Simulation summary

an extra Hf atom in amorphous HfO2, charge +4, mean over cells by r²SCAN (remark: a learned potential made the glass) => Bader charge of Hf at the migration saddle point 2.62 e, total magnetization at the diffusion saddle point 0.0 μB, distance from Hf to its nearest atom at the transition state of migration 1.98 angstrom, network deformation energy of the glass in the activated state of the diffusion hop 9.68 eV
fluorinated monoclinic HfO2(-111), with 18.3 F per nm², surface Hf atom (bonded to 4 F and 4 O; 2.3 Å below the adsorbate-free surface's top heavy atom) beside intact adsorbed BF3, coverage 0.76 per nm² by r2SCAN on r2SCAN+rVV10 geometries (remark: the surface is metastable, as it has a lower form; a bond of the surface opens) => ground-state q_Bader(Hf) 2.75 e, Bader charge on Hf in the core-hole state, including the charge of the hole 2.93 e
titanium monosilicide (TiSi) in Pnma, hafnium-on-silicon substitution (Hf_Si) by r²SCAN => Hf Bader charge 0.36 e, magnetic moment on the Hf atom 0.28 μB, Ω_rel 12.3 Å3, d_min(Hf-Si) 2.60 angstrom, d_min(Hf-Ti) 2.61 angstrom
amorphous InGaZnO4 with 6.9 OH per nm², Hf atom (bonded to 4 N, and to O of the surface) of intact adsorbed Hf(NEtMe)4, coverage 0.43 per nm² by r2SCAN on r2SCAN+rVV10 geometries (remark: one small patch, and a learned potential made the glass; the surface is metastable, as it has a lower form; at best metastable, as a reacted form is lower) => ground-state q_Bader(Hf) 2.40 e, Bader charge on Hf in the core-hole state, including the charge of the hole 2.39 e, number of electrons gained by the adsorbate on core-hole formation from Bader analysis, which overestimates the charge transfer 0.18